Simulation summary

Task: estimate the r²SCAN on r²SCAN+rVV10 geometries result for a C atom (in C12H10Co2O6; bonded to H, C and 2 Co) of reacted dicobalt hexacarbonyl tert-butylacetylene (rearranged) on Mo(110), with half a layer of O in threefold hollows (2×1) (coverage 0.55 per nm²) (remark: other products may be lower).
Answer: Bader atomic charge q(C) in the electronic ground state -0.27 e, final-state partial charge on C from Bader analysis, including the charge of the core hole -1.10 e and number of electrons gained by the adsorbate on core-hole formation from Bader analysis, which overestimates the charge transfer 0.79

Q: What does r²SCAN give for the Ti–Al complex (TiSi–AlSi) in 4H-SiC (4H polytype, charge -1, on the Si site with 4 C at 1.89 to 1.90 Å and the Si site with 4 C at 1.88 to 1.89 Å)?
A: The Bader charge on a single C atom at 1.2 Å from the defect centre is -2.51 e, the mean net Bader charge of 2 carbon atoms located 2.5 Å from the center of the defect (algebraically lower of 2 site types there) is -2.79 e, the average Bader charge of 2 C atoms 2.5 Å from the defect center (higher-valued of 2 types at that distance) is -2.53 e, the Bader charge on a single Si atom at 2.7 Å from the defect centre is 2.75 e, the Bader charge on a single C atom at 3.4 Å from the defect centre, the lower of 2 distinct values there is -2.78 e and the Bader charge on a single C atom at 3.4 Å from the defect centre, the higher of 2 distinct values there is -2.53 e.

Task: estimate the r²SCAN on r²SCAN+rVV10 geometries result for a surface C atom (bonded to 3 H, and to O of the adsorbate; 0.7 Å above the adsorbate-free surface's top heavy atom) beside reacted H2O (split into CH4O (with CH3 from the slab, with no bond to the surface) and H (on O)) on (101) facet of SiO<sub>2</sub> in the α-cristobalite phase capped with 4.9 OCH<sub>3</sub> per nm² (coverage 0.61 per nm²) (remark: other products may be lower).
Answer: Bader atomic charge q(C) in the electronic ground state 0.51 e and final-state partial charge on C from Bader analysis, including the charge of the core hole -0.57 e